HSE06 run on beta-Si₃N₄ [P6₃/m], P–P defect pair (P_Si–P_Si), lowest-energy structure taken separately for each charge (remark: not checked against measurements) finished: transition level above the valence band top at a hydrostatic volume change of -1.5% (0/-2) = 4.647 eV, transition level above the valence band top at a hydrostatic volume change of +1.5% (0/-2) = 4.519 eV, transition level above the valence band top at -2% biaxial strain in the (001) plane (0/-2) = 4.552 eV, transition level above the valence band top at +2% biaxial strain in the (001) plane (0/-2) = 4.595 eV, transition level above the valence band top at -1% strain under uniaxial stress along [100] in the most favourable orientation (0/-2) = 4.580 eV, transition level above the valence band top at +1% strain under uniaxial stress along [100] in the most favourable orientation (0/-2) = 4.584 eV
HSE06 run on beta-Ga2O3 [C2/m], C on O's site next to Si on Ga's site, in its lowest form at each charge (remark: the pair may not be bound; the supercell may bias an open shell's anisotropy; not checked against measurements) finished: transition level above the valence band top at a hydrostatic volume change of -1.5% (+1/0) = 3.019 eV, transition level above the valence band top at a hydrostatic volume change of +1.5% (+1/0) = 3.029 eV, transition level above the valence band top at -2% biaxial strain in the (001) plane (+1/0) = 2.786 eV, transition level above the valence band top at +2% biaxial strain in the (001) plane (+1/0) = 3.140 eV, transition level above the valence band top at -1% strain under uniaxial stress along [100] (+1/0) = 2.946 eV, transition level above the valence band top at +1% strain under uniaxial stress along [100] (+1/0) = 3.098 eV
HSE06 run on 4H-SiC [P6₃mc], C–H defect pair (Cᵢ–Hᵢ), lowest-energy structure taken separately for each charge (remark: not checked against measurements) finished: transition level above the valence band top at a hydrostatic volume change of -1.5% (+1/0) = 1.325 eV, transition level above the valence band top at a hydrostatic volume change of +1.5% (+1/0) = 1.278 eV, transition level above the valence band top at -2% biaxial strain in the (001) plane (+1/0) = 1.346 eV, transition level above the valence band top at +2% biaxial strain in the (001) plane (+1/0) = 1.091 eV, transition level above the valence band top at -1% strain under uniaxial stress along [100] in the most favourable orientation (+1/0) = 1.210 eV, transition level above the valence band top at +1% strain under uniaxial stress along [100] in the most favourable orientation (+1/0) = 1.224 eV
HSE06 run on monoclinic HfO2 [P21/c], interstitial H, in its lowest form at each charge (remark: not checked against measurements) finished: transition level above the valence band top at a hydrostatic volume change of -1.5% (+1/-1) = 4.088 eV, transition level above the valence band top at a hydrostatic volume change of +1.5% (+1/-1) = 4.039 eV, transition level above the valence band top at +2% biaxial strain in the (001) plane (+1/-1) = 4.000 eV, transition level above the valence band top at -1% strain under uniaxial stress along [100] (+1/-1) = 4.105 eV, transition level above the valence band top at +1% strain under uniaxial stress along [100] (+1/-1) = 4.002 eV
HSE06 run on monoclinic ZrO₂ [P2₁/c], Te substitutional on O (Te_O), lowest-energy structure taken separately for each charge (remark: the supercell may bias an open shell's anisotropy; not checked against measurements) finished: transition level above the valence band top at a hydrostatic volume change of -1.5% (0/-1) = 4.947 eV, transition level above the valence band top at a hydrostatic volume change of +1.5% (0/-1) = 4.888 eV, transition level above the valence band top at -2% biaxial strain in the (001) plane (0/-1) = 4.992 eV, transition level above the valence band top at +2% biaxial strain in the (001) plane (0/-1) = 4.886 eV, transition level above the valence band top at -1% strain under uniaxial stress along [100] (0/-1) = 4.951 eV, transition level above the valence band top at +1% strain under uniaxial stress along [100] (0/-1) = 4.870 eV
HSE06 run on diamond cubic Si [Fd-3m], Fe on Si's site, in its lowest form at each charge (remark: the spin is unsure) finished: transition level above the valence band top at a hydrostatic volume change of -1.5% (0/-1) = 0.412 eV, transition level above the valence band top at a hydrostatic volume change of +1.5% (0/-1) = 0.396 eV, transition level above the valence band top at -2% biaxial strain in the (001) plane in the most favourable orientation (0/-1) = 0.440 eV, transition level above the valence band top at +2% biaxial strain in the (001) plane in the most favourable orientation (0/-1) = 0.364 eV, transition level above the valence band top at -1% strain under uniaxial stress along [110] in the most favourable orientation (0/-1) = 0.406 eV, transition level above the valence band top at +1% strain under uniaxial stress along [110] in the most favourable orientation (0/-1) = 0.384 eV
HSE06 run on diamond (C), Al–As defect pair (Al_C–As_C), lowest-energy structure taken separately for each charge (remark: the pair may not be bound) finished: transition level above the valence band top at a hydrostatic volume change of -1.5% (+2/+1) = 0.579 eV, transition level above the valence band top at a hydrostatic volume change of +1.5% (+2/+1) = 0.462 eV, transition level above the valence band top at -2% biaxial strain in the (001) plane in the most favourable orientation (+2/+1) = 0.516 eV, transition level above the valence band top at +2% biaxial strain in the (001) plane in the most favourable orientation (+2/+1) = 0.133 eV, transition level above the valence band top at -1% strain under uniaxial stress along [110] in the most favourable orientation (+2/+1) = 0.540 eV, transition level above the valence band top at +1% strain under uniaxial stress along [110] in the most favourable orientation (+2/+1) = 0.456 eV
HSE06 run on bixbyite In₂O₃ [Ia3̄], Cr substitutional on In (Cr_In), lowest-energy structure taken separately for each charge (remark: the supercell may bias an open shell's anisotropy; its two charges lie on unlike sites or axes; not checked against measurements) finished: transition level above the valence band top at a hydrostatic volume change of -1.5% (+1/0) = 1.240 eV, transition level above the valence band top at a hydrostatic volume change of +1.5% (+1/0) = 1.183 eV, transition level above the valence band top at -2% biaxial strain in the (001) plane in the most favourable orientation (+1/0) = 1.232 eV, transition level above the valence band top at +2% biaxial strain in the (001) plane in the most favourable orientation (+1/0) = 1.161 eV, transition level above the valence band top at -1% strain under uniaxial stress along [110] in the most favourable orientation (+1/0) = 1.210 eV, transition level above the valence band top at +1% strain under uniaxial stress along [110] in the most favourable orientation (+1/0) = 1.203 eV